r2SCAN+D3(BJ) run on C8H4N2S2 (P21/c), at 4 GPa (remark: doubtful) finished: electron band mass = 3.54 mₑ
DFT-PBEsol run on rhombohedral B2PSb (No. 160) finished: theoretical E_g (direct) = 1.030 eV
GLLB-SC run on tetragonal BaSr3Zr4O12 (No. 111), +1% (001) biaxial strain (remark: doubtful) finished: hole conductivity effective mass (directional harmonic mean) = 2.853 mₑ
DFT-r2SCAN run on tetragonal Y2Co5Sb2 (No. 123) (remark: doubtful) finished: C44 = 12.27 GPa, orbital contribution to the magnetic moment of the most magnetic element = 0.070 μB, ν_VRH = 0.384, polycrystalline longitudinal sound velocity = 3.846 km s⁻¹, polycrystalline shear wave velocity = 1.672 km s⁻¹, elastic Debye temperature θ_D = 216.3 K
DFT-PBEsol run on hexagonal VNbGe2 (No. 187), pressure: 5 GPa finished: N(E) within ~0.2 eV of E_F = 0.999 states/eV per atom, average band velocity magnitude at E_F = 2.335 10⁵ m/s, electron spin polarization in an energy window around E_F = 50.69 %, largest atomic spin magnetic moment = 1.387 μB
DFT-PBEsol run on rhombohedral Sr8TiRuO12 (No. 148) finished: formation energy from the elements = -2.7 eV atom⁻¹
DFT-PBEsol run on Ga3Al3As2Sb4 (P3m1) finished: formation energy from the elements = -0.1 eV atom⁻¹
MACE-MPA-0 (machine-learned potential) run on tetragonal CuNi5Zn2 (No. 139) finished: VRH shear modulus G = 64.84 GPa, VRH Young's modulus = 170.7 GPa, C11 = 261.7 GPa, C12 = 65.35 GPa, C13 = 137.9 GPa, C33 = 190.1 GPa
PET-OMat-S+D3(BJ) (machine-learned potential) run on monoclinic C5H8F4N2O (No. 15), pressure: 1.5 GPa (remark: without LO-TO splitting) finished: highest phonon wavenumber at q = 0 (without LO–TO splitting) = 3074 cm⁻¹
DFT-HSE06 run on tetragonal Sc2YAlN4 (No. 99) finished: theoretical E_g (direct) = 1.044 eV
DFT-r2SCAN run on C2CuN2Se2 (C2/m), at 0.5 GPa finished: magnetization M = 0.1 μB/atom
PET-OMat-S (machine-learned potential) run on orthorhombic Ni3Li (No. 25) finished: compression modulus = 136 GPa